DFT results

According to r2SCAN, tetragonal copper gallium sulfide (Cu₃GaS₄) (I4̄2m) has a net magnetization of 0.00 μ_B/atom.
According to r²SCAN+U, monoclinic Mo₂P₄O₁₅ (P2₁) has a net magnetization of 0.00 μ_B/atom.
At the r2SCAN level, cubic palladium gallium arsenide (PdGaAs) (F4̄3m) shows a net magnetization of 0.00 μ_B/atom.
At the r²SCAN+U level, orthorhombic titanium oxide (Ti₂O₃) (Pca2₁) (remark: the magnetic order is undecided) shows a net magnetization of 0.00 μ_B/atom.
At the r2SCAN level, Sn3GeO8 (Cmmm) shows a net magnetization of 0.00 μ_B/atom.
At the HSE06 level, tetragonal yttrium niobium oxide (YNbO₄) (I4₁/amd) shows a net magnetization of 0.00 μ_B/atom.
According to r2SCAN, monoclinic hafnium zirconium niobium nitride (Hf₃Zr₂NbN₆) (C2/m) has a net magnetization of 0.00 μ_B/atom.
According to r2SCAN, monoclinic Al₂SiO₅ (C2/c) has a net magnetization of 0.00 μ_B/atom.